Calculations on a sheet of Ge2Sc2Se5 (P-3m1) (1 layer) with rev-vdW-DF2 yield an ionization potential (IP) of 6.03 eV.